First-principles data

ThSe2Cl2 (C2/m)
functional: r2SCAN+rVV10 shifted to the HSE06 gap
refractive index at long wavelengths: 2.22
electronic permittivity: 4.95
refractive index at 589 nm: 2.36
birefringence at long wavelengths: 0.323
birefringence at 589 nm: 0.450
onset of direct absorption at 1 per μm: 2.51 eV

trigonal NiAlIrO6 (P-31c, trigonal)
functional: r2SCAN+U
shear modulus: 90.9 GPa
Young's modulus: 229 GPa
Poisson ratio: 0.26
density: 6.97 g/cm³
hydrostatic bulk modulus: 153 GPa
universal anisotropy index: 0.28